Computed values

Q: What does r²SCAN give for dilute-limit Cr incorporation in hexagonal TbLiGe (space group #189) (remark: it replaces Li; with a chemical potential of -0.42 eV for the replaced atom)?
A: The heat of solution with respect to the pure elemental solute is 0.18 eV.

Task: estimate the r²SCAN result for dilute-limit Pt incorporation in tetragonal GaHf2 (space group #140) (remark: it replaces Ga; with a chemical potential of -1.4 eV for the replaced atom).
Answer: heat of solution with respect to the pure elemental solute -2.12 eV

Task: estimate the r²SCAN result for dilute-limit Mn incorporation in orthorhombic NiNbP (space group #62) (remark: it replaces Nb; with a chemical potential of -1.64 eV for the replaced atom).
Answer: heat of solution with respect to the pure elemental solute -0.52 eV

Q: What does r²SCAN give for dilute-limit Y incorporation in tetragonal In (space group #139) (remark: it replaces In)?
A: The heat of solution with respect to the pure elemental solute is -1.57 eV, the enthalpy of dissolution per solute atom at saturation is 0.54 eV and the solute misfit volume is -4.0 Å³ per solute atom.